Calculated properties

[r²SCAN] Pb7SSe5Te (space group R3m, #160), -1.5% uniaxial strain parallel to [0001]: average transverse strain = 0.509 %
[r2SCAN+rVV10] W2TiMoTe8 (space group P3m1, #156), -1.6% uniaxial strain parallel to [1-100]: average transverse strain = 0.397 %
[PBEsol] Mn3Ge (space group P63/mmc, #194), +0.8% uniaxial strain parallel to [1-100]: average transverse strain = -0.259 %
[r2SCAN+D3(BJ)] alpha-SnO (space group P4/nmm, #129), +1.2% uniaxial strain parallel to [110]: average transverse strain = -0.216 %
[r²SCAN] MgCd5ZnTe7 (space group R3m, #160), -2% uniaxial strain parallel to [11-20]: average transverse strain = 0.654 %
[PBEsol] FeCoPt5 (space group R3m, #160), +1.5% uniaxial strain parallel to [0001]: average transverse strain = -0.376 %
[r²SCAN] BaTa4C6 (space group P4/mmm, #123), -1% uniaxial strain parallel to [110]: average transverse strain = 0.449 %
[r²SCAN] CrV2WN4 (space group P-6m2), -1.5% uniaxial strain along [0001]: average transverse strain = 0.327 %
[r²SCAN] Ca3YPt4 (space group I4/mmm), +1.5% uniaxial strain along [001]: average transverse strain = -0.465 %
[r²SCAN] Ir4Rh5Ni (space group P4/mmm, #123), -1% uniaxial strain parallel to [001]: average transverse strain = 0.314 %
[r²SCAN] delafossite RhPdO2, -1.6% uniaxial strain parallel to [0001]: average transverse strain = 0.717 %
[r²SCAN] 1T-PdSe2, -2.4% uniaxial strain parallel to [0001]: average transverse strain = 0.433 %
[PBEsol] Np2Ni2In (space group P4/mbm, #127), +1.2% uniaxial strain parallel to [110] (remark: not the ground state): average transverse strain = -0.423 %
[r2SCAN+D3(BJ)] sudovikovite (PtSe2), +0.5% uniaxial strain parallel to [11-20]: average transverse strain = -0.323 %
[PBEsol] Ce2AsCl2I (space group P4mm), +1% uniaxial strain along [001]: average transverse strain = -0.278 %
[HSE06] MgZnGeSiAs4 (space group I-4, #82), +1.2% uniaxial strain parallel to [110]: average transverse strain = -0.334 %
[r²SCAN] LuBiO2 (space group R-3m, #166), -1.5% uniaxial strain parallel to [0001]: average transverse strain = 0.370 %
[PBEsol] Co6PtPd (space group P4/mmm, #123), +2.4% uniaxial strain parallel to [110]: average transverse strain = -0.664 %
[HSE06+D3] kawazulite (Bi2Te2Se), -1.5% uniaxial strain parallel to [1-100]: average transverse strain = 0.427 %
[r²SCAN] calcite-type FeBO3 (space group R-3c), +2% uniaxial strain along [0001]: average transverse strain = -0.403 %
[PBEsol] LaF3 (space group P63/mmc, #194), -2% uniaxial strain parallel to [0001]: average transverse strain = 0.410 %
[PBEsol] L10 FeNi (space group P4/mmm, #123), +2.4% uniaxial strain parallel to [001]: average transverse strain = -0.865 %
[r2SCAN+D3(BJ)] 1T-ZrTe2, +1.6% uniaxial strain parallel to [1-100]: average transverse strain = -0.352 %
[PBEsol] KAgC2N2 (space group R-3m, #166), -2% uniaxial strain parallel to [1-100]: average transverse strain = 0.495 %
[r²SCAN] Ti2Sn (space group P63/mmc, #194), +1.5% uniaxial strain parallel to [11-20]: average transverse strain = -0.376 %
[r²SCAN] Pd20AgAu3 (space group I4/mmm), +2.4% uniaxial strain along [110]: average transverse strain = -1.028 %
[r²SCAN] SrTa4O11 (space group P6322, #182), +2% uniaxial strain parallel to [1-100]: average transverse strain = -0.798 %
[r2SCAN+D3(BJ)] VPt3Se6Te2 (space group P3m1, #156), -2% uniaxial strain parallel to [11-20]: average transverse strain = 0.975 %
[r2SCAN+rVV10] super-tetragonal BiFeO3, -1.2% uniaxial strain parallel to [110]: average transverse strain = 0.424 %
[r²SCAN] Y3NiZn2Al3 (space group P-62m, #189), -2% uniaxial strain parallel to [0001]: average transverse strain = 0.923 %
[PBEsol] CrNi6Sn (space group P4/mmm), -1% uniaxial strain along [001]: average transverse strain = 0.372 %
[r²SCAN] InBi (space group P4/nmm, #129), -1% uniaxial strain parallel to [110]: average transverse strain = 0.542 %